Simulation summary

At the r²SCAN+rVV10 level, the reaction TiCl3* → TiCl2* + Cl* (further dissociation; following TiCl4 → TiCl3* + Cl*; the grafted Ti is bonded to three Ru of the surface) on clean (0001) surface of Ru (1.01 nm² slab cell) (remark: the saddle covers only a later part of the step) shows a Bader charge on the reacting Ru atom in the transition state of 0.12 e, a Bader charge on the reacting Ti atom in the transition state of 1.50 e and a Bader charge on the reacting Cl atom in the transition state of -0.51 e.